Simulation summary

Compound & System & Method & Remark & Result \\
\hline
polar orthorhombic (Pca21) HfO$_2$ with La on 6.25% of the cation sites and H on 3.12% of the anion sites & zero stress, single Hf$_{30}$La$_2$O$_{62}$H$_2$ SQS cell, homogeneous polarization switching with polar and spacer layers interchanged & r2SCAN meta-GGA & the same calculation in r2SCAN+rVV10 missed its lab check; real films switch at far lower fields & intrinsic switching field from the maximum slope of the energy path, forward 14.9 MV/cm; homogeneous-switching coercive field from the path's steepest slope, backward 10.1 MV/cm \\
amorphous In-Ga-Zn oxide (In:Ga:Zn = 2:1:3) & O atom (bonded to 1 In and 4 Zn; 3.10 Å from the defect) at an O vacancy (charge 0; the missing O was bonded to 2 In and 1 Zn; nearest metals In at 2.0 Å, Zn at 2.3 Å, In at 2.6 Å, Zn at 2.6 Å and In at 3.0 Å) & r2SCAN meta-GGA & such values missed their lab check; a learned potential made the glass; it may ionize in a larger cell & nuclear quadrupole coupling constant C_Q of ¹⁷O -1.73 MHz; EFG asymmetry parameter η 0.10 \\
polar orthorhombic HfO$_2$ (space group 29) with cation-site K at 6.25% and compensating O vacancies on 4.69% of the O sublattice & stress-free, one Hf$_{30}$K$_2$O$_{61}$ SQS, monodomain, 1 = long axis, 3 = polarization direction with fluorite as the nonpolar reference & r2SCAN+rVV10 & not checked against measurements; the polar phase is strongly distorted & C$_{44}$ 75 GPa; C$_{55}$ 78 GPa; C$_{66}$ 87 GPa \\
amorphous In-Ga oxide (In:Ga = 1:1) & O atom (bonded to 3 In at 2.02 to 2.22 Å), defect-free, quenched sample 5 & r2SCAN meta-GGA & such values missed their lab check; a learned potential made the glass & nuclear quadrupole coupling constant C_Q of ¹⁷O 3.30 MHz; EFG asymmetry parameter η 0.78 \\
amorphous gallium-zinc oxide (5:1 Ga:Zn) & Zn atom (bonded to 4 O at 1.97 to 2.04 Å), undefected host, quenched structure no. 6 & r2SCAN meta-GGA & such values missed their lab check; a learned potential made the glass & ⁶⁷Zn quadrupolar coupling constant C_Q 15.9 MHz; EFG asymmetry parameter η 0.50 \\
4H-silicon carbide & missing Si atom complexed with a Cl-on-C substitution (VSi–ClC), global-minimum configuration found for each charge state & HSE06 hybrid DFT & not checked against measurements & ΔE^f (q = -1, E$_F$ = E$_v$, hydrostatic, ΔV/V$_0$ = -1.5%) 163 meV; ΔE^f (q = -1, E$_F$ = E$_v$, hydrostatic, ΔV/V$_0$ = +1.5%) -176 meV; E$_{form}$(ε$_{biax}$ = -2%) − E$_{form}$(ε$_{biax}$ = 0), (001) plane, q = -1, E$_F$ = E$_V$ 216 meV; E$_{form}$(ε$_{biax}$ = +2%) − E$_{form}$(ε$_{biax}$ = 0), (001) plane, q = -1, E$_F$ = E$_V$ -534 meV; E$_{form}$(ε = -1%) − E$_{form}$(ε = 0), uniaxial σ ∥ [100], q = -1, E$_F$ = E$_V$, lowest-energy orientation -27 meV; E$_{form}$(ε = +1%) − E$_{form}$(ε = 0), uniaxial σ ∥ [100], q = -1, E$_F$ = E$_V$, lowest-energy orientation -167 meV \\
monolayer boron phosphide on a polar monolayer of α-In2Se3-type Ga2S3 & 2×2 on √3×√3 cells, rotated by 30°, the polar layer strained to fit, the polar layer's dipole away from boron phosphide, which lies on its sixfold side & r2SCAN+rVV10 & not checked against measurements & calculated VBM–CBM gap 0.21 eV \\
amorphous indium-gallium oxide (1:5 In:Ga) & Ga atom (bonded to 5 O; to 4 O without the defect; 3.03 Å from the defect) at an O vacancy holding one H (charge +1; as H on metal; the missing O was bonded to 1 In and 2 Ga; nearest metals Ga at 1.8 Å, In at 2.3 Å, Ga at 3.0 Å, Ga at 3.6 Å and Ga at 3.7 Å) & r2SCAN meta-GGA & not checked against measurements; a learned potential made the glass; includes a lasting rearrangement of the glass; without the cell's charged background, about 0.2 eV higher per unit of positive charge; with the core hole its sign may differ & initial-state contribution to the Ga 1s binding energy shift from the average over Ga atoms in the defect-free film 0.20 eV; initial-state Ga 1s core-level binding energy shift relative to the same atom in the defect-free structure 0.54 eV \\
In-Ga-Zn oxide (amorphous, 4:2:3 metal atomic ratio) & Zn atom (bonded to 4 O; 3.64 Å from the defect) at an O vacancy with one H 3.4 Å away (charge -1; as H on metal; the missing O was bonded to 1 In, 1 Ga and 2 Zn; the metals nearest to the vacant site are In at 1.4 Å, In at 2.1 Å, In at 2.1 Å, Zn at 3.0 Å and Ga at 3.4 Å) & r2SCAN meta-GGA & such values missed their lab check; a learned potential made the glass; metals trap two of the electrons, and in HSE06 such forms are almost never as stable as charge +1; the sign means little, as η is near 1 & ⁶⁷Zn quadrupolar coupling constant C_Q 23.2 MHz; EFG asymmetry parameter η 0.95 \\
splitting of surface-bound TaCl$_5$ into adsorbed TaCl$_4$ and one chlorine adatom on the aluminum-terminated (110) face of Al$_3$Ta precovered with 17.2 hydrogen atoms per square nanometer & surface cell area 1.4 nm² & harmonic transition-state theory on RPBE//rev-vdW-DF2 & the surface itself rearranges; it may split as it lands; the search may have missed a lower arrangement of the layer; may include a further rebuilding of the surface; may be too fast, as any rise to the separated fragments isn't counted & lg(k$_{fwd}$/s⁻¹) at 200 °C 9.8; lg(k$_{fwd}$/s⁻¹) at 300 °C 10.2; lg(k$_{fwd}$/s⁻¹) at 400 °C 10.4 \\
F-43m CdTe containing 9.0×10²⁰ cm⁻³ of Br_Te defects (6.25% of Te sites) & periodic doping with neutral atoms, cell held at the pristine r2SCAN+rVV10 size and shape & r2SCAN meta-GGA & not checked against measurements; rough, as the carriers share unlike valleys & average relative lattice constant change expected on relaxing the supercell 0.260 %; dopant-induced linear strain normalized to dopant density 2.88 Å³; calculated bandgap shift caused solely by the dopants' lattice strain -0.025 eV \\
In-Ga-Zn oxide (amorphous, 2:3:1 metal atomic ratio) & Ga atom (bonded to 5 O; 2.84 Å from the defect) at interstitial H (charge -1; as H on metal; nearest metals Ga at 1.5 Å, Ga at 2.4 Å, Ga at 2.8 Å, Ga at 3.1 Å and Ga at 3.3 Å) & r2SCAN meta-GGA & not checked against measurements; a learned potential made the glass; usually not the lowest form at this charge; includes a lasting rearrangement of the glass; without the cell's charged background, about 0.2 eV higher per unit of positive charge; with the core hole its sign may differ & initial-state contribution to the Ga 1s binding energy shift from the average over Ga atoms in the defect-free film -0.18 eV; initial-state Ga 1s core-level binding energy shift relative to the same atom in the defect-free structure 0.01 eV \\
bimolecular gas-phase exchange HfF$_4$ + SiH(CH$_3$)$_3$ → HfHF$_3$ + SiF(CH$_3$)$_3$ & - & PBE0-D3(BJ)//ωB97X-D3(BJ) & not checked against measurements & Δ‡H at 298 K (singlet PES, referenced to separated reactants) 75.3 kJ mol⁻¹ \\
elementary step SiH$_2$F$_2$* → SiH$_2$F* + F* at the Si/Ti-terminated (0001) surface of Ti$_5$Si$_3$ & - & r2SCAN+rVV10//rev-vdW-DF2 & the same calculation in rev-vdW-DF2 missed its lab check; run without spin, with rev-vdW-DF2's change with spin added; the program warned about an electronic state; the barrier may be too low, as DFT didn't follow the whole path & transition-state energy relative to the adsorbed reactant 0.36 eV; transition-state energy referenced to the vapor-phase reactant -2.20 eV \\
reaction Ru(C6H6)(chd)* → Ru(cyclo[CCHCHCHCHCH])(chd)* + H* on Al-terminated RuAl(100) precovered with 1.9 CH3CH(CH2)CH3 per nm² & 1.61 nm² cell, chd: 1,3-cyclohexadiene & r2SCAN+rVV10//rev-vdW-DF2 & the same calculation in rev-vdW-DF2 missed its lab check on clean surfaces' barriers; the barrier may be too low, as DFT didn't follow the whole path; it binds differently on the clean surface & change in transition-state energy from the clean surface, with both energies relative to the gas -0.30 eV \\
aqueous cleavage of the Si-O bond of Si(CH3)2-O in the ring Si(CH3)2O(SiH2O)3 (a cluster model of a low-k organosilicate) by water (helped by H3PO4) & adduct-free direct pathway, 1 M etchant, 3 added explicit waters & PBE0-D3(BJ)/SMD//B3LYP-D4 & this method missed its lab check & ΔG of the reactant complex vs. separated reactants (25 °C) 19.3 kJ mol⁻¹; transition-state free energy relative to infinitely separated reactants at 25 °C (new Si–O bond forms as old Si–O bond breaks, with 2 H transfers) 104.3 kJ mol⁻¹; Gibbs free energy of the product complex relative to the separated reactants at 25 °C 25.5 kJ mol⁻¹ \\